{"compound": "disodium trithiocarbonate", "space_group": "C2/c, monoclinic", "method": "DFT (r2SCAN)", "isochoric specific heat capacity (298 K) [kJ/(kg K)]": 0.807}
{"compound": "BeCdGe2P4", "space_group": "I-4", "method": "DFT (r2SCAN)", "isochoric specific heat capacity (298 K) [kJ/(kg K)]": 0.433}
{"compound": "Sr7CaPd2O12", "space_group": "R32", "method": "DFT (r2SCAN)", "isochoric specific heat capacity (298 K) [kJ/(kg K)]": 0.432}
{"compound": "sillimanite-type lithium zinc fluorosulphate", "method": "DFT (r2SCAN)", "isochoric specific heat capacity (298 K) [kJ/(kg K)]": 0.744}